{"formula": "LaLuNi₆Cu₄", "sg": "P6/mmm, #191", "xc": "PBEsol", "density of states within about 0.4 eV of the Fermi level [states/eV per atom]": 0.777, "shear modulus (Hill average) [GPa]": 67.22, "Young's modulus (Hill average) [GPa]": 175.6, "elastic constant C11 [GPa]": 232.3, "elastic constant C12 [GPa]": 111.9, "elastic constant C13 [GPa]": 96.55}
{"formula": "FeNi2CuN", "sg": "P4/mmm", "xc": "HSE06", "density of states within about 0.4 eV of the Fermi level [states/eV per atom]": 0.143, "spin polarisation near the Fermi level [%]": -40.96, "largest spin moment on one atom [μB]": 3.008}
{"formula": "Co5Al2In", "sg": "I4/mmm", "xc": "PBEsol", "density of states within about 0.4 eV of the Fermi level [states/eV per atom]": 0.976, "spin polarisation near the Fermi level [%]": -40.36, "shear modulus (Hill average) [GPa]": 66.85, "Young's modulus (Hill average) [GPa]": 178.3, "highest zone-centre vibration of the computed cell [cm⁻¹]": 358.6, "largest spin moment on one atom [μB]": 1.813}
{"formula": "Zr₄Ta₄Se₃S", "sg": "I4mm, #107", "xc": "vdW-DF3-opt2", "density of states within about 0.4 eV of the Fermi level [states/eV per atom]": 0.540}
{"formula": "Y₂Ni₈SnGe", "sg": "Immm, #71", "xc": "mBEEF", "density of states within about 0.4 eV of the Fermi level [states/eV per atom]": 0.688}
{"formula": "CrTaAs₂", "sg": "P3̄m1, #164", "xc": "PBEsol", "density of states within about 0.4 eV of the Fermi level [states/eV per atom]": 0.653, "shear modulus (Hill average) [GPa]": 74.30, "Young's modulus (Hill average) [GPa]": 188.7, "elastic constant C11 [GPa]": 190.1, "elastic constant C12 [GPa]": 86.98, "elastic constant C13 [GPa]": 120.4}
{"formula": "La₄Ga₃Si₅", "sg": "Cm, #8", "case": "same cell size and shape as Sc₄Ga₃Si₅", "xc": "PBEsol", "density of states within about 0.4 eV of the Fermi level [states/eV per atom]": 0.596}
{"formula": "YNi₆P₄", "sg": "P6̄m2, #187", "xc": "rVV10", "density of states within about 0.4 eV of the Fermi level [states/eV per atom]": 0.585}
{"formula": "Cu₃CdZn₂O₆", "sg": "P3m1, #156", "xc": "PBEsol+D3", "density of states within about 0.4 eV of the Fermi level [states/eV per atom]": 0.675}
{"formula": "Ti₄Ta₃VMn₂", "sg": "Amm2, #38", "xc": "PBEsol", "density of states within about 0.4 eV of the Fermi level [states/eV per atom]": 1.405, "highest zone-centre vibration of the computed cell [cm⁻¹]": 302.9}
{"formula": "Co2Pt8ZnCd", "sg": "I4/mmm", "xc": "PBEsol", "density of states within about 0.4 eV of the Fermi level [states/eV per atom]": 0.835, "spin polarisation near the Fermi level [%]": -26.15, "largest spin moment on one atom [μB]": 1.997}
{"formula": "MoRuCoSi₃", "sg": "Pmm2, #25", "xc": "rSCAN", "density of states within about 0.4 eV of the Fermi level [states/eV per atom]": 0.432}
{"formula": "ordered Ta₀.₂₅Nb₀.₇₅S₂", "sg": "C2/m, #12", "xc": "HISS", "density of states within about 0.4 eV of the Fermi level [states/eV per atom]": 0.419}
{"formula": "WV3S8", "sg": "P-6m2", "xc": "LDA", "density of states within about 0.4 eV of the Fermi level [states/eV per atom]": 0.585, "spin polarisation near the Fermi level [%]": -0.83, "largest spin moment on one atom [μB]": 0.169}
{"formula": "SbP", "sg": "P3̄m1, #164", "xc": "r2SCAN+D3(BJ)", "density of states within about 0.4 eV of the Fermi level [states/eV per atom]": 0.150, "highest zone-centre vibration of the computed cell [cm⁻¹]": 358.1}
{"formula": "TaCoNi₂", "sg": "Fmmm, #69", "xc": "BEEF-vdW", "density of states within about 0.4 eV of the Fermi level [states/eV per atom]": 1.152}